Simulation summary

compound & space group & system & functional & net magnetization [μ_B/atom] \\
\hline
FeGe2F6 & P-1 & (001) biaxial strain, ε = -3% & SCAN+rVV10 & 0.4 \\
CrCoF6 & R-3 & - & SCAN+rVV10 & 0.1 \\
TiIn2AlO6 & R3 & - & LAK & 0.1 \\
Y3CoGaS7 & P63 & spins alternating (0001) planes & SOGGA & 0.1 \\